Computed values

1. AlN, defect pair of N-site C and Al-site Si, in its lowest form at each charge: HSE06 (remark: not checked against measurements) algebraically smallest eigenvalue of Pij, the elastic dipole tensor, in the +1 charge state with EF at the valence-band edge (positive if the crystal expands) -1.9 eV, second-largest principal value of the elastic dipole tensor Pij at q = +1 with the Fermi level at the valence band edge (positive sign for expansion) -1.4 eV, largest principal elastic dipole component, q = +1, Fermi level referenced to and set at the VBM (positive sign for lattice dilation) 4.5 eV
2. Mo in Im-3m, in uniaxial strain normal to (100), lateral lattice held: r2SCAN (remark: past the first instability in r2SCAN) lowest vibrational frequency of a small supercell strained 12% in tension (rigid translations removed, imaginary shown as negative) -0.56 THz, lowest vibrational frequency of a small supercell strained 21% in tension (rigid translations removed, imaginary shown as negative) -3.16 THz